Simulation summary

r²SCAN+rVV10 run on bare α-quartz SiO2(0001), closed by siloxane bridges, band of the symmetric N-C stretch of CH3 bonded to N (mixed with the rock of CH3 bonded to N; Si-N stretch of N bonded to two C and Si; one mode per cell) at the reacting site after the step SiMe3(NMe2) → SiMe3* + NMe2*, 1.4 nm² cell (remark: not checked against measurements; the product may have lower forms) finished: out-of-plane IR intensity per cell = 43 km/mol